DFT results

CsRbCa<sub>2</sub>As<sub>2</sub> [P4mm, no. 99] by r2SCAN => direction-averaged hole mass m<sub>h</sub> (harmonic mean) 0.984 m_e
Eu2Fe4AsP3 [Amm2] by PBEsol (remark: without LO-TO splitting) => ω<sub>max</sub>(Γ) 423 1/cm
BeCdSeTe [Pmm2, no. 25], ε<sub>biax</sub> = +0.5% in the (100) plane by PBEsol => cell volume per atom 24.9 Å3/atom
IrCu<sub>3</sub> [Pm-3m, no. 221] by r²SCAN+rVV10 => theoretical electronic band gap 0.00 eV
Ta<sub>2</sub>CO [P3m1, no. 156] by PBEsol => Debye temperature from elastic constants 321.5 K
C<sub>2</sub>SiGe<sub>3</sub> [Imm2, no. 44] by PBEsol => electronic DOS in a window of about ±0.2 eV centered on the Fermi energy 0.170 states/eV per atom
TaPd2Al [P4/mmm], -1% biaxial strain in the (001) plane by HISS+SOC => electronic DOS in a window of about ±0.2 eV centered on the Fermi energy 0.448 states/eV per atom, ⟨v<sub>F</sub>⟩ 6.594 10⁵ m/s, strain energy 2.068 meV per atom, average in-plane normal stress (+ tensile, − compressive) -2.216 GPa
Rb<sub>4</sub>SSe [P4/mmm, no. 123] by HSE06 => formation energy from the elements -1.12 eV per atom
Ga<sub>2</sub>SeS [R3m, no. 160], -1% [1-100] uniaxial strain by r²SCAN+D3(BJ) => theoretical minimum direct band gap 1.738 eV
cubic perovskite CsMgCl3 [Pm-3m], at 1 GPa by HSE06+BSE => n<sub>BSE</sub>(589 nm) 1.863
PdPt<sub>3</sub> [I4/mmm, no. 139], lattice parameters set to PdCu<sub>3</sub> values by HSE06 (remark: without LO-TO splitting) => ω<sub>max</sub>(Γ) 296 1/cm
B3 beryllium sulfide, ε<sub>biax</sub> = -1% in the (111) plane by DD-r²SCANH => theoretical minimum direct band gap 7.304 eV
Sr<sub>3</sub>SSe<sub>2</sub> [P-3m1, no. 164], +1% strain along [1-100], no Poisson relaxation by HSE06 => softest optical mode frequency at q = 0 (negative if unstable) 75.89 1/cm
LiKMoSe<sub>4</sub> [I-4, no. 82] by r2SCAN => mass density 2.883 g/cm3, average nearest-neighbour interatomic distance 2.489 Å, unit cell dimension a 7.151 Å, lattice parameter c 10.31 Å, ⟨d<sub>NN</sub>⟩ (K site, 4-fold coordination) 3.283 Å
BaSr3Zn2 [P4mm], +2% uniaxial strain along [001], other dimensions held by HSE06 (remark: without LO-TO splitting) => ω<sub>max</sub>(Γ) 106 1/cm
Pd<sub>2</sub>InAl [Fm-3m, no. 225] by r2SCAN => formation energy from the elements -0.67 eV per atom
InGa<sub>3</sub>PBi<sub>3</sub> [P3m1, no. 156] by PBEsol => incompressibility 44 GPa
Cu<sub>2</sub>HgO<sub>4</sub> [I4<sub>1</sub>/amd, no. 141], lattice parameters set to Cu<sub>2</sub>ZnO<sub>4</sub> values by HSE06 => theoretical electronic band gap 1.68 eV
CrGe [P213], +1% biaxial strain in the (001) plane by PBEsol => electronic DOS in a window of about ±0.2 eV centered on the Fermi energy 0.961 states/eV per atom, spin polarization near the Fermi level 32.36 %, highest spin magnetic moment among all atomic sites 0.797 μ_B, strain energy 2.692 meV per atom, average in-plane normal stress (+ tensile, − compressive) 3.237 GPa
ZrTiGe [P-62m, no. 189] by LDA => formation energy from the elements -0.83 eV per atom
Pb<sub>3</sub>SnSe<sub>3</sub>Te [R3m, no. 160], ε<sub>biax</sub> = -2% in the (0001) plane by PET-OMat-S (machine-learned potential) => softest optical mode frequency at q = 0 (negative if unstable) 27.79 1/cm
BaCaGeBi [Pmmm, no. 47], lattice parameters set to BaCaSnBi values by HSE06 (remark: without LO-TO splitting) => ω<sub>max</sub>(Γ) 139 1/cm
HfSnGe<sub>2</sub>O<sub>8</sub> [Cmm2, no. 35] by PBEsol => direction-averaged hole mass m<sub>h</sub> (harmonic mean) 1.675 m_e, G<sub>H</sub> 109.3 GPa, E<sub>VRH</sub> 279.8 GPa, Poisson's ratio from the Hill-averaged bulk and shear moduli 0.280, longitudinal wave velocity of the polycrystalline aggregate 7.019 km/s
Ga<sub>2</sub>Ge<sub>2</sub>TeS [P2/m, no. 10] by rVV10 => incompressibility 35 GPa